Calculated properties

compound & symmetry & measured & functional & result \\
\hline
orthorhombic CdSeO$_4$ & #31 & - & r²SCAN & volume per atom 13.5 Å^3/atom \\
LuScO2Cl2 & P2/m & - & r²SCAN & r2SCAN electronic dielectric constant 3.52 \\
cubic NaBaH$_3$ & #221 & - & r2SCAN+rVV10 & crystal density 3.59 g/cc; energy relative to competing phases 27 meV/atom; cohesive energy 2.56 eV/atom \\
Rb2ZnHfO4 & I-4 & - & r²SCAN & r2SCAN electronic dielectric constant 3.02 \\
orthorhombic CsBaBr$_3$ & #62 & - & r2SCAN+rVV10 & volume per atom 44.0 Å^3/atom \\
ThOSe & P4/nmm & density = 9.61 g/cm³ (PbFCl type, directly measured density) & optB86b-vdW & crystal density 9.51 g/cc \\
Mg2OsH6 & Fm-3m & - & the study of doping limits (r2SCAN, against HSE06's band edges) & p-type doping limit above the VBM 1.60 eV; n-type doping limit below the CBM 0.98 eV \\
Si: silicon with 1 Pt and 3 H added, in charge state +1, structure ebbbb4 & - & - & our DFT code (PBEsol) & ΔE vs. initial structure 0.60 eV \\
tetragonal Rb$_2$Li$_4$O$_3$ & #139 & - & optB86b-vdW & ΔE$_f$ -1.65 eV/atom \\
garnet phosphor {Ca$_6$Tb$_6$}[Al$_4$Hf$_4$](Al$_{10}$Si$_2$)O$_{48}$ activated with cerium & - & - & VASP (LDA) & photon energy of the emitted light 2.647 eV; vibrational broadening at 300 K 218 meV \\
rhombohedral Rb$_2$AgSbCl$_6$ & #148 & - & r2SCAN+rVV10 & ΔE$_f$ -1.53 eV/atom \\
orthorhombic K$_3$BP$_2$ & #71 & - & r2SCAN+rVV10 & theoretical E$_{gap}$ 1.93 eV \\